## single Ru adatom at a type-A step edge (square microfacet) of Ru(0001) with every third edge atom replaced by Co
PBEsol results
remark: the same calculation in r2SCAN+rVV10 missed its lab check on metal adatoms; functionals disagree on its spin; the added element's arrangement is assumed
adsorption energy at the step's foot, from the free atom (negative if bound): -7.364 eV

## one adsorbed gold atom at a step with a triangular microfacet (B type) on the (0001) surface of osmium
r2SCAN+rVV10 results
remark: this method missed its lab check on metal adatoms
adsorption energy at the step's foot, from the free atom (negative if bound): -4.224 eV